Computed values

1. gas-phase reaction Ni(C2H4)(CO)3 → Ni(CO)3 + C2H4: PBE0-D3(BJ) length of the Ni-C bond to the dissociating ligand before dissociation 2.130 angstrom, Wiberg-Mayer bond order to the leaving group (total) 0.51, net Bader charge on the leaving group in the reactant -0.02 e, electronic dissociation energy with fragments kept at their geometries in the reactant 133 kJ/mol